## H transfer from adsorbed CNH to the Mo/Si-terminated tetragonal MoSi2(110) surface to give CN* and H*
RPBE//rev-vdW-DF2 results
remark: not checked against measurements
surface reaction energy ΔE, each adsorbate in its own cell: 0.44 eV

## polar orthorhombic (Pca21) ZrO2 with Sc on 18.8% of the cation sites and compensating vacancies on 4.69% of the O sites, stress-free, one quasi-random Zr26Sc6O61 cell, uniform polarization reversal with oxygen crossing the cation planes, through Pbcm
r2SCAN results
remark: the same calculation in r2SCAN+rVV10 missed its lab check; a more distorted form of the stress-free polar phase is lower; real films switch at far lower fields
intrinsic coercive field from the maximum slope of the switching path, forward: 16.5 MV/cm
backward intrinsic coercive field (maximum-slope estimate from the switching path): 16.2 MV/cm

## 4H-SiC(0001), with one OH on each top Si atom, ordered monolayer of the silanetriol C8H20O3Si (O-H* + R-Si(OH)3 → O-Si(OH)2R* + H2O, R = octyl), 4.88 molecules per nm², 2 per cell
rev-vdW-DF2 results
remark: on the hexagonally stacked one of this polytype's two terraces; the silanes aren't cross-linked
count of tail torsion angles in the gauche state: 0 per cell
mean molecule–substrate bond count: 1 per molecule
mean Si_ads–O_surf bond length: 1.69 Å

## *NH2 → *NH + *H over Ni(111)
RPBE//rev-vdW-DF2 results
remark: not checked against measurements
surface reaction energy ΔE, each adsorbate in its own cell: -0.23 eV

## reaction Ru(CH3)Cp(CO)2* → Ru(CH2)Cp(CO)2* + H* on Ru(0001)
harmonic transition-state theory on optB88-vdW//rev-vdW-DF2 results
remark: the same calculation in rev-vdW-DF2 missed its lab check on barriers; it probably has a faster way to split
log10 k_fwd (s⁻¹) at 200 °C: 9.5
log10 k_fwd (s⁻¹) at 300 °C: 10.1
log10 k_fwd (s⁻¹) at 400 °C: 10.4
log10 of the reverse rate coefficient in s⁻¹ per surface site at 300 °C, for unit coverages of the reacting species: 5.0
log10 of the reactive uptake coefficient per gas-surface collision at T = 300 °C: 0.0

## gaseous NbO(OH)3⁺, doublet, cation of: trihydroxooxoniobium
ωB97X-D3(BJ) results
zero-point energy: 1.107 eV
smallest harmonic wavenumber: 147 cm-1
largest harmonic wavenumber: 3889 cm-1

## Cu_Si defect in the topmost plane of the Si-terminated (111) surface of CoSi2
BEEF-vdW on rescaled rev-vdW-DF2 geometries results
remark: the same calculation in rev-vdW-DF2 missed its lab check on pure metals; the thin clean slab is slightly more stable with its upper planes slid
formation energy of substitutional Cu on the Si site (referenced to the elemental solids): 1.24 eV
segregation energy relative to the equivalent site 6.1 Å below the surface (negative if this site is favored): 0.00 eV

## gas-phase ion-pair formation e⁻ + InH2(tBu) → InH(tBu)⁺ + H⁻ + e⁻
B2GP-PLYP-D3(BJ)//ωB97X-D3(BJ) results
remark: not checked against measurements
reaction threshold energy from thermochemistry at 0 K: 8.29 eV

## amorphous TiO2 with 4.1 OH per nm², carrying the product of O-H* + MoF6 → O-MoF5* + HF (with that O pulled off the surface in the product's settled form), H2 adsorbed, 1.46 nm² cell
r2SCAN+rVV10 results
remark: one patch of a glass that a learned potential made; the precursor's own reaction is doubtful; the reference surface relaxed to a lower form
difference in cell dipole moment, after minus before adsorption (positive if its positive end points outward): 0.00 e Å
ZPE correction to the adsorption energy: 0.03 eV
entropy change on adsorption (harmonic approximation, 250 °C, 1 bar): -48 J/(mol K)

## non-crystalline SiO2 with 4.1 surface OH groups per square nanometer, reaction O-H* + AlMe2(OiPr) → O-AlMe(OiPr)* + CH4 (AlMe2(OiPr) = isopropoxodimethylaluminium) at a full inhibitor layer of (dimethylamino)trimethylsilane (bound by SiMe3(NMe2) + H* → SiC3H9* + C2H7N; 2.8 per nm²), 1.45 nm² cell
r2SCAN+rVV10 results
remark: one patch of a glass that a learned potential made; the slab has a lower form
d_TS(H–C), reacting atoms: 1.52 Å
d_TS(Al–O), reacting atoms: 2.18 Å
d_TS(O–H), reacting atoms: 1.12 Å
d_TS(Al–C), reacting atoms: 2.14 Å

## the gas-phase dissociative electron attachment e⁻ + ZrMeCl3 → ZrMeCl2⁻ + Cl
ωB97M-V//ωB97X-D3(BJ) results
remark: not checked against measurements; a ground state's spin is unsure
reaction threshold energy from thermochemistry at 0 K: 4.00 eV

## aqueous [WO2Cl(OH)(H2O)2], distorted octahedral, singlet
B3LYP-D4/C-PCM with no outer waters results
internuclear distance between the most positively charged H and the O bonded to it: 0.972 Å
zero-point energy: 183.7 kJ/mol
tungsten coordination number (CN): 6

## pair of neutral Cl and Rb atoms in vacuum, lowest electronic state found, head-on collision, by centre-of-mass energy
scalar-relativistic LDA results
remark: not checked against measurements
distance of closest approach r_0 at E = 1000 eV: 0.532 Å
distance of closest approach r_0 at E = 3000 eV: 0.3576 Å

## monoclinic hafnium oxide (space group P21/c, monoclinic), F–C complex (F(O)–C(O)), charge +2, at a 3-fold site of O, C1 symmetry, atom: the defect's C, with 1 O and 2 Hf as neighbours
r2SCAN results
on-site force constant along the stiffest axis (all other atoms fixed): 28.2 eV/Å²
self-force constant along the middle principal axis with the rest of the lattice frozen: 11.6 eV/Å²
minimum principal value of the onsite force-constant tensor Φ_ii (all other atoms clamped): 6.89 eV/Å²

## Co(0001)-supported In4 cluster, lowest flat-lying form
RPBE results
shortest In-In distance in the cluster: 3.18 Å
shortest interatomic distance to Co in the surface: 2.65 Å
total Bader charge of the cluster: 0.88 e
m_s of the cluster (Hirshfeld, net): 0.4 μ_B
adhesion energy from a single-point free-cluster reference at the supported geometry (positive if bound): 5.70 eV

## hafnium nitride (space group Fm-3m, cubic), W impurity, rich limits set by the pure elements or spontaneous vacancies, ignoring other compounds
RPBE on r2SCAN geometries results
remark: the same calculation in r2SCAN missed its lab check
Hf-rich equilibrium activation enthalpy of diffusion via V_Hf, with its most stable site as the zero of energy: 4.56 eV
equilibrium E_a for Hf-vacancy-assisted diffusion from the ground-state site, N-rich: 3.80 eV

## amorphous indium gallium zinc oxide with an atomic ratio of In:Ga:Zn = 5:1:3, O atom (bonded to 3 In; 3.02 Å from the defect) at an O vacancy (charge +2; the missing O was bonded to 2 In and 2 Zn; nearest metals Zn at 2.3 Å, In at 2.6 Å, Zn at 2.8 Å, In at 2.8 Å and Ga at 3.1 Å)
HSE06 on r2SCAN geometries results
remark: such values missed their lab check; a learned potential made the glass; includes a lasting rearrangement of the glass
nuclear quadrupole coupling constant C_Q of ¹⁷O: 4.52 MHz

## indium gallium zinc oxide (space group R3m, rhombohedral), Er replacing In, ordered model, neutral, 1e20 defects/cm³
HSE06 (partly with r2SCAN force constants) + T-matrix and Boltzmann transport results
remark: the same calculation in r2SCAN missed its lab check; the real, disordered material conducts heat much less well
average rate of phonon scattering by defects at 0.5 THz: 0.0045 ns⁻¹
average rate of phonon scattering by defects at 1 THz: 0.081 ns⁻¹
average rate of phonon scattering by defects at 1.5 THz: 0.93 ns⁻¹
average rate of phonon scattering by defects at 2 THz: 41 ns⁻¹
average rate of phonon scattering by defects at 3 THz: 21 ns⁻¹
average rate of phonon scattering by defects at 4 THz: 38 ns⁻¹

## HfO2 in the monoclinic P21/c phase, Gd substituting on 6.25% of cation sites and F on 3.12% of anion sites, stress-free, one quasi-random Hf30Gd2O62F2 cell
PBEsol results
mean strain-clamped static permittivity, electronic plus ionic: 18.0
ε_min^S (static, smallest principal value): 15.2
intermediate principal value of the clamped static dielectric tensor: 18.6
maximum principal value of the clamped static dielectric tensor (constant strain): 20.4

## distorted, bare (100) slab of cubic TaN, surface Ta atom (bonded to 5 N, and to O and N of the adsorbate; 0.2 Å below the adsorbate-free surface's top heavy atom) beside intact adsorbed N2O, coverage 0.65 per nm²
RPBE ΔSCF on r2SCAN+rVV10 geometries results
remark: its lab check passed, but had no case like this; the thin slab distorts; the surface is metastable, as it has a lower form; the slab is probably too thin, so it may be 0.4 eV off; its calibration, in a metal, may not carry over; at best metastable, as a reacted form is lower
Ta 4f7/2 core-level binding energy relative to E_F (calibrated against one experimental peak): 24.47 eV

## one F atom replacing one O atom in a-In2O3, at an O site originally bonded to In at 2.09 Å, In at 2.10 Å, In at 2.17 Å, Fermi level at the conduction band minimum, against ½F2 and ½O2
r2SCAN results
remark: a learned potential made the glass; not checked against measurements; one site in one model
defect formation energy E^f[X^q] for q = +1: -1.82 eV

## the reaction Ni(CH3NC(CH3)NCH2)(Me-amd)* → Ni(Me-amd)* + CH3NC(CH3)NCH2* on Ni/Si-terminated NiSi(111), Me-amd: N,N'-dimethylacetamidinate
rev-vdW-DF2 results
remark: this method missed its lab check; the barrier may be far too high, as the path may not begin at the reactant's lowest pose
intrinsic activation energy of the surface step, from the adsorbed reactant: 1.06 eV

## CH3CH2CHC_ads → CH3CHCHC_ads + H_ads on silicon-terminated tetragonal WSi2(112)
harmonic transition-state theory on r2SCAN+rVV10//rev-vdW-DF2 results
remark: the same calculation in rev-vdW-DF2 missed its lab check on barriers
log10 k_fwd (s⁻¹) at 200 °C: 8.7
log10 k_fwd (s⁻¹) at 300 °C: 9.5
log10 k_fwd (s⁻¹) at 400 °C: 10.0
log10 of the reverse rate coefficient in s⁻¹ per surface site at 300 °C, for unit coverages of the reacting species: 2.1

## the gas-phase reaction GeCl(NMe2)3 → Ge(NMe2)3 + Cl
CCSD(T)//PBE0-D3(BJ) results
BDE at 298 K: 411.6 kJ/mol

## Si adatom on Mo/Si-terminated A15 Mo3Si(211), ideal cut, lowest-energy termination
r2SCAN results
remark: not checked against measurements; this ideal face wouldn't be stable in equilibrium
ν_0 across [01-1] from the Vineyard formula: 27 THz
imaginary frequency of the transition state across [01-1] (absolute value): 4.0 THz

## an SnS-type monolayer of SnTe, at +4% strain along the armchair axis with the other axis held, uniform polarization reversal at fixed lattice
PBEsol results
remark: not checked against measurements
E_barrier (polarization switching): 9.24 meV per 4-atom cell

## zircon-type hafnium silicate, N replacing O, charge +3, spin 1, about C1 symmetry, nucleus: O with 1 Si at 1.63 Å and 2 Hf at 2.15 to 2.22 Å, 2.92 Å from the atom with the most spin
PBEsol on HSE06 geometries results
remark: this charge is never the stable one; a lower, rearranged state exists
a_iso(¹⁷O): -2.07 MHz
b(¹⁷O) in A∥ = a + 2b: -1.76 MHz
quadrupolar coupling constant χ of oxygen-17: -2.28 MHz
atomic spin population (Voronoi partitioning): 0.020 electrons

## AlH2/θ-CuAl2(001) (Al-terminated)
RPBE//rev-vdW-DF2 results
remark: the same calculation in rev-vdW-DF2 missed its lab check
formation energy with respect to solid Al and gas-phase H2: -0.11 eV

## the reaction CH2OH* → HCHO* + H* on Al-terminated γ-TiAl(110)
r2SCAN+rVV10//rev-vdW-DF2 results
remark: not checked against measurements; the slab's lower magnetic state isn't used
surface reaction energy ΔE, each adsorbate in its own cell: -1.46 eV

## MoON* → MoN* + O* on the Mo/N-terminated β-Mo2N(001) surface
r2SCAN+rVV10//rev-vdW-DF2 results
remark: this method puts whole depositions too far uphill
surface reaction energy ΔE, each adsorbate in its own cell: 0.92 eV

## an adlayer of SiCl on Mo(321), 1.11 nm² cell
RPBE//rev-vdW-DF2 results
average formation energy per adsorbate at a coverage of 7.2 nm⁻², relative to gas-phase SiH4, HCl and H2: -1.86 eV
average formation energy per adsorbate at a coverage of 9.0 nm⁻², relative to gas-phase SiH4, HCl and H2: -1.56 eV
average formation energy per adsorbate at a coverage of 9.9 nm⁻², relative to gas-phase SiH4, HCl and H2: -1.40 eV

## dissociation step *CCCC → *CCC + *C on the Al-terminated (110) facet of Al3Ta
rev-vdW-DF2 results
remark: not checked against measurements
surface reaction energy ΔE, each adsorbate in its own cell: -0.49 eV